Calculated properties

P substituting for S in Cu2Al2STe3 (C2) (1 in 4) was studied in GGA-PBEsol, where its calculated maximum bandgap in the neighbourhood of the Fermi energy equals 0.953 eV and its calculated E_gap (HOMO-LUMO) equals 0.000 eV.
Si substituting for B in GaBNP (Pmc21) (1 in 8) was studied in HSE, where its calculated maximum bandgap in the neighbourhood of the Fermi energy equals 0.840 eV and its calculated E_gap (HOMO-LUMO) equals 0.000 eV.
Within HISS, a neutral At vacancy (1-fold site) in HfAt4 (P-1) (30-atom cell) is found to have a calculated maximum bandgap in the neighbourhood of the Fermi energy of 1.565 eV, a calculated E_gap (HOMO-LUMO) of 1.565 eV, a total spin moment m_s of the cell of 1 μB and a largest single-site spin moment (m_max) of 0.349 μB.
Au substituting for Ga in Ga2S2Te (I41md) (1 in 12) was studied in RS-DDH, where its calculated maximum bandgap in the neighbourhood of the Fermi energy equals 2.324 eV and its calculated E_gap (HOMO-LUMO) equals 0.614 eV.